1. orthorhombic TbFe2SnO6 [Amm2]: PBE+U formation energy -2.15 eV per atom
2. tetragonal MnPdNi6 [P4/mmm]: revPBE (remark: doubtful: it includes the strain energy of another functional's geometry) formation energy -0.04 eV per atom
3. monoclinic CsGeI3 [P2_1/m]: PET-OMat-S (machine-learned potential) formation energy -0.96 eV per atom
4. trigonal B3NP2 [P3m1]: revTPSS (remark: doubtful: it includes the strain energy of another functional's geometry) formation energy -0.20 eV per atom